r2SCAN meta-GGA run on tungsten (W) (Im-3m), vacancy-trapped bromine, Br next to 14 W finished: ħω_min of the three Br normal modes (frozen host) = 9 meV, energy quantum of the second-highest of the three localised bromine vibrations with the host held fixed = 9 meV, ħω_max of the three Br modes (fixed host) = 9 meV
r2SCAN meta-GGA run on nickel monoaluminide (NiAl) (Pm-3m), interstitial Br (Br_i) diffusion, at the highest saddle for diffusion in three dimensions, Br next to 2 Ni and 3 Al, host Al displaced off the lattice sites finished: vibrational quantum of Br for the lower of two modes orthogonal to the reaction coordinate (rigid host) = 33 meV, energy ħω of the higher of the two Br modes transverse to the diffusion path (frozen lattice) = 36 meV
r2SCAN meta-GGA run on molybdenum (Mo) (Im-3m), interstitial Br (Br_i) diffusion, at the highest saddle for diffusion in three dimensions, Br next to 5 Mo, host Mo displaced off the lattice sites finished: vibrational quantum of Br for the lower of two modes orthogonal to the reaction coordinate (rigid host) = 32 meV, energy ħω of the higher of the two Br modes transverse to the diffusion path (frozen lattice) = 40 meV
r2SCAN meta-GGA run on iridium (Ir) (Fm-3m), vacancy-trapped bromine, Br next to 12 Ir finished: ħω_min of the three Br normal modes (frozen host) = 7 meV, energy quantum of the second-highest of the three localised bromine vibrations with the host held fixed = 9 meV, ħω_max of the three Br modes (fixed host) = 16 meV